Simulation summary

AsLi6NbO8 (space group #3), +3% uniaxial strain along [010], other dimensions held
functional: RPBE
electron band mass: 1.52 m_e

GeO4Sn3 (space group #8)
functional: rev-vdW-DF2
electron band mass: 0.33 m_e

MgO4Zn3 (space group #160), +3% uniaxial strain along [1-100]
functional: DFT (PBEsol)
electron band mass: 0.18 m_e

Br2ClCsPb (space group #123)
functional: r2SCAN meta-GGA
electron band mass: 0.24 m_e

Ge3S2Se2Sn (space group #6), +1.5% biaxial strain in the (001) plane
functional: rev-vdW-DF2
remark: doubtful
electron band mass: 0.54 m_e

sodium tetrafluoroaurate (NaAuF4) (space group #140)
functional: DFT (PBE)
remark: doubtful
electron band mass: 2.53 m_e

GeN8Si5 (space group #6)
functional: mBJ
electron band mass: 0.47 m_e

HfGeSi2O8 (space group Imm2)
functional: DFT (PBE)
electron band mass: 0.35 m_e